Simulation summary

glassy InGaZnO4, Ga atom (bonded to 4 O; 3.02 Å from the defect) at an O vacancy holding one H (charge -1; as H on metal; the missing O was bonded to 3 In and 1 Zn; nearest metals In at 2.1 Å, Zn at 2.3 Å, In at 2.5 Å, In at 2.8 Å and Ga at 3.0 Å) | LAK on r2SCAN geometries (remark: such values missed their lab check; a learned potential made the glass; it may ionize in a larger cell; metals trap two of the electrons, and in HSE06 such forms are almost never as stable as charge +1; includes a lasting rearrangement of the glass) | ⁷¹Ga quadrupole coupling constant (C_Q) -17.5 MHz
Au (111) | DFT (PBEsol) | vacuum work function 5.2 eV
SiH3O⁻ formation from SiH(OSiH3) by gas-phase DEA with loss of neutral SiH | r2SCAN-D4//ωB97X-D3(BJ) (remark: not checked against measurements) | 0 K thermochemical limit for the reaction 1.95 eV
C54 TiSi2(100) with a flat, clean surface, primitive surface cell, with a the shortest axis and c the longest | r2SCAN meta-GGA | relative change of the spacing between the first and second atomic layers on relaxation -16.2 %
Nb in #229, Mo diffusion by exchange with a vacancy, on Nb's site, paired with a vacancy of Nb | optB86b-vdW on r2SCAN geometries (remark: the same calculation in r2SCAN missed its lab check on differences between solutes) | Q with thermal equilibrium vacancies 3.92 eV | activation energy of diffusion at a fixed vacancy concentration 1.12 eV
clean W(110) surface, CF3COOH adsorbed, 1.13 nm² cell, gas at 10 Pa | transition-state theory on r2SCAN+rVV10 | base-10 logarithm of the equilibrium fractional coverage of the intact adsorbate at 250 °C, without reactions 0.0
gas-phase reaction Al(NEt2)3 + H2O → Al(NEt2)2(OH) + HNEt2 | PBE0-D3(BJ) | size of the imaginary frequency along the reaction coordinate at the transition state 402 1/cm | d(O-H) of the breaking bond in the transition state 1.079 angstrom | d(Al-N) of the breaking bond in the transition state 1.906 angstrom | TS N-H bond distance (bond being made) 1.555 angstrom | TS Al-O bond distance (bond being made) 1.947 angstrom
the reaction H2* → 2 H* on Ir(111) precovered with 1.2 (EtCp) per nm², 1.61 nm² cell | RPBE//rev-vdW-DF2 (remark: the saddle is mainly another motion than the bond's breaking) | energy barrier for the surface reaction from the adsorbed initial state 0.27 eV | reverse activation energy relative to the separately adsorbed products 0.71 eV | E_TS − E(gas-phase reactant) 0.29 eV
Mo(110) with one threefold-site O atom per two top-layer Mo atoms (2×1 periodicity), C atom (bonded to 3 H and C) of intact adsorbed EtI, coverage 0.89 per nm² | PBEsol ΔSCF on r2SCAN+rVV10 geometries (remark: its lab check passed, but had no case like this) | C 1s core-level binding energy relative to E_F (calibrated against one experimental peak) 284.96 eV
zinc-blende Ge0.5Si0.5 in #216, W_{Ge}, ordered model, neutral, 2 unpaired electrons | r2SCAN meta-GGA | W off-site displacement Δr 0.00 angstrom
reaction [Fe(NH3)4(H2O)2]³⁺ + NH3 ⇌ [Fe(NH3)5(H2O)]³⁺ + H2O in aqueous solution | PBE0-D3(BJ)/SMD//B3LYP-D4 with 12 explicit outer waters (remark: the same calculation in ωB97M-V/SMD missed its lab check; the method's mean absolute error on like measurements is 2.2 log units) | log10 of the association constant at 25 °C -2.3
Si(110), with one H on each top Si atom, etch step (*Si)(*SiH)SiCl2 + Cl2(g) → (*SiH)SiCl3 + *SiCl (Cl2 breaking the Si-Si back bond; once the site has reacted with 1 HCl), 1.25 nm² cell | transition-state theory on rev-vdW-DF2//r2SCAN+rVV10 (remark: r2SCAN+rVV10 missed its lab check on barriers; a lower path may exist) | log10 of the reaction rate per free site in s⁻¹ from the gas phase at 1 Torr and 25 °C -13.8 | log10 of the reaction rate per free site in s⁻¹ from the gas phase at 1 Torr and 250 °C -6.8 | log10 of the reaction rate per free site in s⁻¹ from the gas phase at 1 Torr and 600 °C -2.9 | log₁₀[k(25 °C)/s⁻¹] for reaction from the adsorbed complex -7.9 | log₁₀[k(250 °C)/s⁻¹] for reaction from the adsorbed complex 0.6 | log₁₀[k(600 °C)/s⁻¹] for reaction from the adsorbed complex 5.1
gas-phase ion-pair formation e⁻ + InMe(dmp) → InMe⁻ + dmp⁺ (rearranged) + e⁻, dmp: 3-dimethylaminopropyl | B2GP-PLYP-D3(BJ)//ωB97X-D3(BJ) (remark: not checked against measurements) | 0 K thermochemical limit for the reaction 6.32 eV
Ga-substituted 4H-SiC (P63mc, 2.78% of Si atoms replaced, dopant density 1.3×10²¹ cm⁻³), periodic array of neutral dopants, site beside 4 C (hexagonal), at the undoped r2SCAN lattice, site symmetry 3m, no spin-orbit coupling | TASK on r2SCAN geometries (remark: not checked against measurements) | calculated bandgap of the undoped material 2.955 eV
initially clean TiN(100) with 5.6 Cl atoms added per nm², recoil ejection of Cl from the surface, kick along the outward normal to the Cl atom, which has 1 Cl-Ti bond to the surface and is outermost, 0.71 nm² cell at 0 K | r2SCAN molecular dynamics (remark: not checked against measurements) | estimated outward kinetic energy of the ejected Cl atom after a recoil of 4.23 eV 0.01 eV | estimated outward kinetic energy of the ejected Cl atom after a recoil of 4.463 eV 0.24 eV | estimated outward kinetic energy of the ejected Cl atom after a recoil of 6.232 eV 1.93 eV
the gas-phase silylation Rh(CH2CHCHCH2)Cp + SiH4 → Rh(CH2CHCHCH2)(SiH3) + CpH | PBE0-D3(BJ)//ωB97X-D3(BJ) (remark: not checked against measurements; the saddle lies below the separated products; part of the path wasn't followed, so the barrier may be higher; a far lower saddle may exist) | ΔH‡ (298 K, singlet path, vs. separated reactants) 106.6 kJ/mol
bare WC(0001), ending in W | RPBE | vacuum work function 4.8 eV
the gas-phase oxidative addition Rh(CH2CHCH2)(CO) + NH3 → RhH(CH2CHCH2)(NH2)(CO) | CCSD(T)//ωB97X-D3(BJ) (remark: the same calculation in ωB97M-V missed its lab check on transition metals' reaction enthalpies) | enthalpy of reaction at 298 K 2.4 kJ/mol
clean Ru(0001) surface, inhibitor layer of 1,3-diisopropylimidazol-2-ylidene (bound by IiPr → C9H15N2* + ½ H2), 1.57 nm² cell, 0.6 molecules per nm² | r2SCAN+rVV10 | vdW surface coverage fraction 0.35 | D_max of the openings in the layer 7.2 angstrom | ⟨z_top⟩ of the adsorbed molecules relative to the surface 4.8 angstrom
the gas-phase reaction Cu(nacnac)(thf) → Cu(nacnac) + THF, nacnac: N,N'-dimethyl-2,4-pentanediiminato, thf: tetrahydrofuran | ωB97M-V//PBE0-D3(BJ) (remark: this method missed its lab check) | BDE at 298 K 46.9 kJ/mol | ΔG (298 K, 1 bar) 1 kJ/mol | ΔG (500 K, 1 bar) -34 kJ/mol | ΔG (700 K, 1 bar) -68 kJ/mol
aqueous complexation reaction [Fe(H2O)6]2+ + C6H5N3 = [Fe(C6H5N3)(H2O)5]2+ + H2O, ligand, in any protonation state: benzotriazole | ωB97M-V/SMD//B3LYP-D4 with 12 explicit outer waters (remark: this method missed its lab check; the method's mean absolute error on like measurements is 1.8 log units) | log10 of the association constant at 25 °C 0.7 | standard reaction Gibbs energy at 25 °C -4.1 kJ/mol
SiH3N(C(CH3)(NCH3))(CH3) adsorbed on Co/Si-terminated CoSi(100) | optB88-vdW//rev-vdW-DF2 (remark: the same calculation in rev-vdW-DF2 missed its lab check; some starts fell apart, so it may be short-lived) | chemisorption or physisorption energy (negative if bound) -2.65 eV | ΔE_f [CH4(g)/NH3(g)/SiH4(g)/H2(g) reference] 1.53 eV
amorphous oxide of In and Zn in the atomic ratio 2:1, O atom (bonded to 3 In and 1 Zn; 3.38 Å from the defect) at interstitial H (charge -1; as a hydroxyl; nearest metals In at 2.5 Å, Zn at 2.6 Å, In at 2.7 Å, In at 2.9 Å and In at 2.9 Å) | LAK on r2SCAN geometries (remark: such values missed their lab check; a learned potential made the glass; it may ionize in a larger cell; metals trap two of the electrons, and in HSE06 such forms are almost never as stable as charge +1; includes a lasting rearrangement of the glass) | nuclear quadrupole coupling constant C_Q of ¹⁷O 3.62 MHz
initially bare bixbyite In2O3(111), after adsorbing 1.7 HF per nm², removal of one surface atom as H2O(g), 1.78 nm² cell | rev-vdW-DF2//r2SCAN+rVV10 (remark: not checked against measurements; an upper bound) | energy of removal at the most favourable site found, using surface ligands where any are needed 2.37 eV
CsCl-type RhAl(110) / 4 atomic planes of bcc Ta(110) / CsCl-type RhAl(110) junction, listed from the bottom up, matched at 4:6:4 surface cells, strained by up to 2.7%, each crystal's close-packed rows turned from the last one's by 16° then 16° | r2SCAN meta-GGA (remark: an idealized interface) | interlayer spacing (between the Ta and the upper RhAl) 2.35 Å | minimum Ta-Al distance between the Ta layer and the top RhAl layer 2.81 angstrom | minimum Ta-Rh distance between the Ta layer and the top RhAl layer 2.76 angstrom
the gas-phase dissociative electron attachment e⁻ + MoCl(PMe3) → Mo(PMe3) + Cl⁻ | ωB97M-V//ωB97X-D3(BJ) (remark: not checked against measurements; a ground state's spin is unsure) | 0 K thermochemical limit for the reaction 1.47 eV
gaseous SnCl2(OMe)⁺, singlet, cation of: dichloro(methoxo)tin | ωB97X-D3(BJ) | q_Hirshfeld(Sn) 0.94 e | minimum Hirshfeld atomic charge q(Cl) 0.02 e | most positive Hirshfeld charge on a single Cl atom 0.04 e | Hirshfeld partial charge on the methoxido ligand 0.00 e
gas-phase dissociative ionization e⁻ + PtHMe3 → PtMe3 + H⁺ + 2 e⁻ | CCSD(T)//ωB97X-D3(BJ) (remark: not checked against measurements) | 0 K thermochemical limit for the reaction 16.00 eV
diamond-cubic Ge in #227, S_{Ge}, net spin 0 μB at charge +2 and 1 μB at charge +1 | r2SCAN meta-GGA (remark: such values missed their lab check) | emission linewidth at 0 K for electron capture by the +2 charge state 0.05 eV
amorphous multicomponent oxide with In, Ga and Zn cations in a mole ratio of 2:1:2, Zn atom (with a share of the trapped electrons; neighbours O at 1.94, 2.00 and 2.04 Å; nearest metal Zn at 2.46 Å; 4.22 Å from the defect) at interstitial H (charge -1; as a hydroxyl; nearest metals Ga at 2.4 Å, Zn at 2.4 Å, Zn at 2.6 Å, Zn at 2.7 Å and Zn at 2.9 Å) | LAK ΔSCF on r2SCAN geometries (remark: not checked against measurements; a learned potential made the glass; metals trap two of the electrons, and in HSE06 such forms are almost never as stable as charge +1; includes a lasting rearrangement of the glass; without the cell's charged background, about 0.2 eV higher per unit of positive charge) | Zn 2p XPS binding energy shift vs. the mean over Zn atoms in the defect-free film 0.04 eV
the aqueous cleavage of the Si-O bond of SiF3-OSi(OH)2F (a cluster model of SiO2) by water (helped by H3PO4), 3 further explicit waters, etchant at 1 mol/L, associative path | r2SCAN-D4/SMD//B3LYP-D4 (remark: this method missed its lab check; the change with temperature is unreliable; rough, as its top isn't a saddle) | decadic logarithm of the Eyring–Polanyi rate per bond in s⁻¹ at 80 °C with etchant at 1 mol dm⁻³ 6.6 | decadic logarithm of the Eyring–Polanyi rate per bond in s⁻¹ at 160 °C with etchant at 1 mol dm⁻³ 5.6
w-AlN, Al_{i}, charge +2, spin 1/2, about C3v symmetry, nucleus: Al with 4 N at 1.83 to 2.21 Å and 1 Al at 2.41 Å, 2.41 Å from the atom with the most spin, mean of 3 alike | HSE06 hybrid DFT (remark: this charge is never the stable one; the isotropic part lacks core polarization) | principal ²⁷Al hyperfine coupling of smallest magnitude -8.87 MHz | intermediate-magnitude principal value of the ²⁷Al hyperfine tensor -22.5 MHz | largest-magnitude principal component of A(²⁷Al) -22.7 MHz